Computed values

amorphous In-Ga-Zn oxide (In:Ga:Zn = 2:3:1), O atom (bonded to 3 Ga; 1.86 Å from the defect) at an O vacancy holding two H (charge +2; as one H on metal and a hydroxyl; the missing O was bonded to 1 In and 2 Ga; nearest metals Ga at 1.9 Å, In at 1.9 Å, Ga at 3.1 Å, Ga at 3.2 Å and Ga at 3.6 Å) / HSE06 on r²SCAN geometries (remark: such values missed their lab check; a learned potential made the glass; includes a lasting rearrangement of the glass; the sign means little, as η is near 1) / ¹⁷O QCC (C_Q): 2.94 MHz